DFT results

Within DFT (PBEsol), KNbO<sub>3</sub> (perovskite) ((001) film at -1% biaxial strain, space group Cm) (remark: not checked against measurements; functionals give different space groups) is found to have a calculated band gap of 1.8 eV.
Within HSE06 on r2SCAN+rVV10 geometries, polar orthorhombic (Pca21) Hf0.5Zr0.5O2 with Ga on 12.5% of the cation sites and Ta on 12.5% of the cation sites (stress-free, one quasi-random Hf12Zr12Ga4Ta4O64 cell, uniform polarization reversal with oxygen crossing the cation planes, through Pbcm) is found to have a calculated band gap (at the transition state) of 5.1 eV.